- wurtzite GaP in P63mc: PET-MAD-S 1.6+D3(BJ) (machine-learned potential) polycrystalline shear modulus in the Voigt-Reuss-Hill approximation 51.10 GPa, modulus of elasticity (Hill average) 127.1 GPa, elastic stiffness c11 157.1 GPa, elastic stiffness c12 53.84 GPa, elastic stiffness c13 34.52 GPa, elastic stiffness c33 185.1 GPa; vs expt.: GaP (F-43m): shear modulus = 56.5 GPa; GaP (zincblende, F-43m): Young's modulus = 142.9 GPa (isotropic polycrystal average)